DFT results

compound & space group & functional & result \\
\hline
rhombohedral francium silver antimonide Fr$_3$Ag$_3$Sb$_2$ & R-3m, #166 & PBEsol & elastic tensor component C$_{33}$ 35.51 GPa; elastic tensor component C$_{44}$ 7.53 GPa; VRH Poisson's ratio 0.343; polycrystalline P-wave velocity 1.954 km/s; polycrystalline transverse sound velocity 0.955 km/s; elastic-constant Debye temperature T$_D$ 95.80 K \\
hexagonal intermetallic CaPd$_{12}$ & P6/mmm, #191 & HSE06 & elastic tensor component C$_{33}$ 160.8 GPa; elastic tensor component C$_{44}$ 29.62 GPa; VRH Poisson's ratio 0.395 \\
rhombohedral Ca$_3$GeN$_3$ & R-3, #148 & r2SCAN & elastic tensor component C$_{33}$ 138.0 GPa; elastic tensor component C$_{44}$ 56.81 GPa; VRH Poisson's ratio 0.223; polycrystalline P-wave velocity 6.777 km/s; polycrystalline transverse sound velocity 4.049 km/s; elastic-constant Debye temperature T$_D$ 527.0 K \\
tetragonal intermetallic Ti$_4$TaFe$_5$ & P4/mmm, #123 & PBEsol & elastic tensor component C$_{33}$ 356.4 GPa; elastic tensor component C$_{44}$ 74.62 GPa; highest spin magnetic moment among all atomic sites 0.512 μB; VRH Poisson's ratio 0.317; polycrystalline P-wave velocity 6.231 km/s; polycrystalline transverse sound velocity 3.224 km/s \\